Calculated properties

| formula | symmetry | system | functional | remark | result |
|---|---|---|---|---|---|
| iron silicide Fe5Si | P-3m1, #164 | biaxially strained by +1% in the (0001) plane, cell otherwise fixed | v2-sregTM | - | density of states within about 0.2 eV of the Fermi level 0.743 states/eV per atom; spin polarisation near the Fermi level -20.55 %; largest spin moment on one atom 2.344 μB |
| cesium mercury indium telluride CsHg2InTe4 | I222, #23 | - | r²SCAN | - | lattice constant a 7.381 Å; lattice constant b 9.235 Å; lattice constant c 9.844 Å; density 5.738 g/cm³; mean distance to the nearest neighbour 2.847 Å |
| tantalum tungsten sulfide TaW2S6 | Cm, #8 | +0.8% uniaxial strain parallel to [010] | r2SCAN+D3(BJ) | - | lattice constant a 12.26 Å; lattice constant b 3.255 Å; lattice constant c 9.612 Å; density 7.436 g/cm³; mean distance to the nearest neighbour 2.412 Å; shortest distance from Ta to its first shell of neighbours 2.440 Å |
| Pd-Cu-Ag compound PdCu2Ag | P4/mmm, #123 | - | r²SCAN | - | density of states within about 0.2 eV of the Fermi level 0.268 states/eV per atom; mean Fermi velocity 8.772 10⁵ m/s; shear modulus (Hill average) 44.88 GPa; Young's modulus (Hill average) 122.5 GPa; elastic constant C11 209.3 GPa; elastic constant C12 106.4 GPa |
| V-Pd-In compound VPd6In | P4/mmm, #123 | - | r²SCAN | - | magnetic moment 0.15 μB per atom |
| orthorhombic perovskite ZnGeO3 | - | - | SevenNet-l3i5+D3(BJ) (machine-learned potential) | - | volume 9.5 Å³ per atom |
| InGa3P3Sb | P3m1, #156 | - | HSE06 | - | theoretical band gap 0.22 eV |
| TaRu | P4/mmm | +1% biaxial strain in the (100) plane | PBEsol+DMFT | - | largest lasting moment of a d shell in the paramagnet 0.099 μB; largest instantaneous moment of a d shell 1.504 μB; mass enhancement of the quasiparticles 1.077 |
| GaAl3BP5 | R3m, #160 | - | r²SCAN | - | density 2.802 g/cm³; mean distance to the nearest neighbour 2.246 Å; lattice constant a 3.746 Å; lattice constant c 46.28 Å; mean distance from the P site to its first shell of neighbours 2.298 Å |
| FeCuBi2O6 | R3 | - | PBEsol | not the ground state | lattice constant a 5.500 Å; lattice constant c 13.30 Å; density 9.054 g/cm³; mean distance to the nearest neighbour 1.994 Å |
| zirconium niobium carbide ZrNbC | P-3m1, #164 | - | HSE06 | - | density of states within about 0.4 eV of the Fermi level 0.413 states/eV per atom |
| zirconium tungsten silicide Zr2WSi2 | P4/mbm, #127 | - | r²SCAN | - | volume 17.0 Å³ per atom |